First-principles data

amorphous phase of In-Ga-Zn-O with 3:2:1 cation stoichiometry, O atom (neighbours Ga at 1.93 Å (which has 5 O), Ga at 1.95 Å (5 O), In at 2.27 Å (6 O), In at 2.47 Å (6 O)), defect-free, quenched sample 7; r2SCAN ΔSCF (remark: not checked against measurements; a learned potential made the glass); XPS chemical shift ΔE_b of the O 1s level relative to its mean in the defect-free film: 0.08 eV
amorphous Al2O3 sandwiched between W(110) electrodes with 6.2 additional O atoms/nm², added O atom (bonded to 3 W at 2.06 to 2.17 Å and 1 Al at 2.17 Å; 1.4 Å outside the electrode's outer plane) at interstitial O (1.4 Å outside the electrode's outer plane) in a stack; PBEsol ΔSCF on r2SCAN geometries (remark: atoms' shifts narrowly missed their lab check; one small model of the interface; the stack has a lower, rebuilt form; the shift's zero is unsure by a few tenths of an eV); O 1s XPS peak shift toward higher binding energy relative to the mean line of defect-free a-Al2O3 at 3–5.5 Å from the metal: -1.10 eV; initial-state O 1s binding-energy shift with respect to the mean peak position 3–5.5 Å from the metal in amorphous Al2O3 without the defect: 0.66 eV; total minus initial-state O 1s binding-energy shift, both referenced to the average 3–5.5 Å from the metal in amorphous Al2O3 without the defect: -1.76 eV
a-HfO2/ML-WS2, O atom (bonded to 3 Hf at 2.00 to 2.30 Å; 3.5 Å from the defect's centre; 6.7 Å into the amorphous HfO2 from the interface) at an O vacancy (charge +2; 6.2 Å into the amorphous HfO2 from the interface) in a stack; r2SCAN ΔSCF on HSE06+D3(BJ) geometries (remark: atoms' shifts narrowly missed their lab check; one small model of the interface; includes a wider rearrangement of the stack); ΔE_B(O 1s) referenced to the average line position inside the a-HfO2 layer without the defect: 0.39 eV
amorphous In-Ga-Zn oxide (In:Ga:Zn = 1:2:1), O atom (of a hydroxyl; neighbours Zn at 1.98 Å (which has 4 O), Zn at 2.07 Å (4 O); H at 0.974 Å; 0.97 Å from the defect) at interstitial H (charge -1; as a hydroxyl; nearest metals Zn at 2.5 Å, Zn at 2.5 Å, Ga at 2.6 Å, Ga at 2.6 Å and Ga at 2.9 Å); r2SCAN ΔSCF (remark: a learned potential made the glass; metals trap two of the electrons, and in HSE06 such forms are almost never as stable as charge +1; includes a lasting rearrangement of the glass; without the cell's charged background, about 0.2 eV higher per unit of positive charge); XPS chemical shift ΔE_b of the O 1s level relative to its mean in the defect-free film: 0.43 eV
hydroxyl-terminated hexagonal La2O3(0001) with a surface OH density of 10.0 nm⁻², surface O atom (bonded to H and 2 La, and to Zr of the adsorbate; 0.2 Å above the adsorbate-free surface's top heavy atom) beside the adsorbed product of the step O-Zr(NEtMe)3* + H2O → O-Zr(NEtMe)2(OH)* + HNEtMe (earlier: Zr(NEtMe)4 binds at O-H and loses NEtMe as HNEtMe), coverage 0.83 per nm²; PBEsol ΔSCF on r2SCAN+rVV10 geometries (remark: its lab check passed, but had no case like this; one of several forms of this termination; the surface is metastable, as it has a lower form; the substrate's O line converged slowly; the product may have lower forms; a little less sure, as it converged slowly); oxygen 1s core-electron binding energy shift (ΔCEBE) from the same level in the substrate: 2.57 eV
silicon (100) surface in the 2×1 reconstruction with one hydrogen atom bonded to each dimer atom, O atom (in C4H10O2Sb; bonded to C and Sb; one of 2 alike) of the adsorbed product of the step Si-H* + Sb(OEt)3 → Si-Sb(OEt)2* + EtOH, coverage 0.85 per nm²; PBEsol ΔSCF on r2SCAN+rVV10 geometries (remark: not checked against measurements; the product may have lower forms; less sure, as electrons probably drifted into a level that the hole pulls down); core-level O 1s binding-energy shift (relative to O bonded to C and Sb in gaseous Sb(OEt)3): -1.31 eV
amorphous SiO2 surface with OH at an areal density of 4.1 nm⁻², O atom (in C2H7O3Si; bonded to C and Si) of the adsorbed product of the step O-Si(OMe)3* + H2O → O-Si(OH)(OMe)2* + MeOH (earlier: Si(OMe)4 binds at O-H and loses OMe as MeOH), coverage 0.69 per nm²; PBEsol ΔSCF on r2SCAN+rVV10 geometries (remark: not checked against measurements; one small patch, and a learned potential made the glass; the surface is metastable, as it has a lower form; the product may have lower forms); core-level O 1s binding-energy shift (relative to O bonded to C and Si in gaseous Si(OMe)4): -0.02 eV
a-In-Zn-O (cation ratio In:Zn = 1:2), O atom (of a hydroxyl; neighbours Zn at 2.00 Å (which has 5 O), In at 2.15 Å (5 O); H at 0.987 Å; 0.99 Å from the defect) at an O vacancy holding two H (charge +2; as one H on metal and a hydroxyl; the missing O was bonded to 2 In and 1 Zn; nearest metals Zn at 1.9 Å, In at 2.0 Å, In at 2.0 Å, In at 3.2 Å and Zn at 3.9 Å); r2SCAN ΔSCF (remark: a learned potential made the glass; without the cell's charged background, about 0.2 eV higher per unit of positive charge); XPS chemical shift ΔE_b of the O 1s level relative to its mean in the defect-free film: 0.85 eV
cubic yttrium(III) oxide, calcium atom occupying an yttrium lattice site next to a fluorine atom occupying an oxygen lattice site (Ca_{Y}–F_{O}), charge 0, on the Y site with 6 O at 2.28 Å, atom: O with 3 Y at 2.22 to 2.30 Å and 1 Ca at 2.35 Å, 2.3 Å from the defect; PBEsol ΔSCF on r2SCAN geometries (remark: such values missed their lab check); O 1s core-level shift (CLS) referenced to the ideal bulk crystal: -0.28 eV
amorphous Al2O3 on amorphous InGaZn4O7, O atom (bonded to 1 H at 0.96 Å and 3 In at 2.20 to 2.40 Å; bonded to the added H; 2.5 Å into the amorphous InGaZn4O7 from the interface) at interstitial H (charge +1; 2.1 Å into the amorphous InGaZn4O7 from the interface) in a stack; r2SCAN ΔSCF on HSE06 geometries (remark: atoms' shifts narrowly missed their lab check; one small model of the interface); ΔE_B(O 1s) referenced to the average line position inside the a-InGaZn4O7 layer without the defect: 2.21 eV
a-Ga-Zn-O (cation ratio Ga:Zn = 1:5), O atom (neighbours Zn at 1.88 Å (which has 4 O), Zn at 1.95 Å (4 O), Zn at 1.99 Å (4 O), Zn at 2.02 Å (4 O); 2.68 Å from the defect) at an O vacancy with one H 2.3 Å away (charge -1; as H on metal; the missing O was bonded to 2 Ga and 1 Zn; the metals nearest to the vacant site are Ga at 1.6 Å, Ga at 1.8 Å, Zn at 2.5 Å, Zn at 2.9 Å and Zn at 3.3 Å); HSE06 ΔSCF on r2SCAN geometries (remark: not checked against measurements; a learned potential made the glass; metals trap two of the electrons, and in HSE06 such forms are almost never as stable as charge +1; without the cell's charged background, about 0.2 eV higher per unit of positive charge); XPS chemical shift ΔE_b of the O 1s level relative to its mean in the defect-free film: -0.75 eV
amorphous phase of In-Ga-Zn-O with 1:1:2 cation stoichiometry, O atom (of a hydroxyl; neighbours Zn at 2.01 Å (which has 4 O), Zn at 2.02 Å (4 O), Zn at 2.03 Å (3 O); H at 0.987 Å; 0.99 Å from the defect) at interstitial H (charge -1; as a hydroxyl; nearest metals Zn at 2.4 Å, Zn at 2.4 Å, Zn at 2.5 Å, Zn at 2.8 Å and In at 2.9 Å); HSE06 ΔSCF on r2SCAN geometries (remark: a learned potential made the glass; it may ionize in a larger cell; metals trap two of the electrons, and in HSE06 such forms are almost never as stable as charge +1; includes a lasting rearrangement of the glass; without the cell's charged background, about 0.2 eV higher per unit of positive charge); XPS chemical shift ΔE_b of the O 1s level relative to its mean in the defect-free film: 1.55 eV
amorphous In-Ga-Zn oxide (In:Ga:Zn = 2:1:3), O atom (neighbours Ga at 1.88 Å (which has 4 O), In at 2.18 Å (5 O), In at 2.25 Å (4 O), In at 2.34 Å (5 O); 2.6 Å from the defect) at an O vacancy (charge 0; the missing O was bonded to 3 In; nearest metals In at 1.9 Å, In at 2.0 Å, In at 2.6 Å, Ga at 2.7 Å and Ga at 3.2 Å); LAK ΔSCF on r2SCAN geometries (remark: not checked against measurements; a learned potential made the glass); XPS chemical shift ΔE_b of the O 1s level relative to its mean in the defect-free film: -0.15 eV
beta-gallia (C2/m), beryllium atom occupying a gallium lattice site next to a chlorine atom occupying an oxygen lattice site (Be_{Ga}–Cl_{O}), charge 0, on the Ga site with 4 O at 1.84 to 1.87 Å and the O site with 3 Ga at 1.84 to 1.94 Å, atom: O with 1 Be at 1.63 Å and 3 Ga at 2.04 to 2.06 Å, 1.6 Å from the defect; r2SCAN ΔSCF (remark: such values missed their lab check); O 1s core-level shift relative to the same site in the perfect crystal: -0.37 eV; O 1s XPS chemical shift vs. the mean of all oxygen sites in the defect-free crystal: -0.27 eV; initial-state O 1s binding-energy shift with respect to the corresponding site in the pristine crystal: -0.51 eV; final-state contribution to the O 1s core-level shift relative to the same site in the perfect crystal: 0.14 eV
a-In-Ga-O (cation ratio In:Ga = 3:1), O atom (of a hydroxyl; neighbours Ga at 2.05 Å (which has 6 O), In at 2.15 Å (6 O); H at 0.973 Å; 0.97 Å from the defect) at interstitial H (charge +1; as a hydroxyl; nearest metals Ga at 2.2 Å, In at 2.6 Å, In at 3.0 Å, Ga at 3.1 Å and In at 3.2 Å); HSE06 ΔSCF on r2SCAN geometries (remark: a learned potential made the glass; without the cell's charged background, about 0.2 eV higher per unit of positive charge); XPS chemical shift ΔE_b of the O 1s level relative to its mean in the defect-free film: 1.45 eV
clean Pt(111), O atom (in CO; bonded to C) of reacted Mo(CO)6 (split into C5MoO5 (on Pt) and CO (on Pt)), coverage 0.94 per nm²; PBEsol ΔSCF on r2SCAN+rVV10 geometries (remark: not checked against measurements; other products may be lower); core-level shift (CLS) of O 1s, after addition of the surface's pre-adsorption work function, with respect to O bound to C in the free hexacarbonylmolybdenum(0) molecule: -1.39 eV